Hf4Cr3C2N5 in R3m, No. 160, S substitutional on N (site 1 of 5), 6.67% S-doped | r²SCAN (remark: doubtful: the cells may differ in a second way, such as a distortion that only some of them made, so their differences needn't come from the stated change) | density of states within about 0.4 eV of the Fermi level: 0.302 states/eV per atom | spin polarisation near the Fermi level: 30.29 % | net spin moment of the cell: 24.12 μB | largest spin moment on one atom: 2.612 μB
LaAg2SnGe in I4mm, No. 107 | GGA-PBEsol | bulk modulus: 85 GPa